Computed values

## TiVRu2Si4 (P4/mmm)
PET-OMat-S (machine-learned potential) results
lowest zone-center optical phonon frequency (negative if imaginary): 56.47 cm⁻¹

## Cs2AgCl (P4/mmm)
RS-DDH results
calculated band-gap energy: 1.40 eV

## V2S3 (R-3c), under an applied pressure of 2 GPa
GAM results
cell volume per atom: 15.7 Å³/atom

## PdPtAl4 (P4/mmm)
DFT (LDA) results
cell volume per atom: 16.7 Å³/atom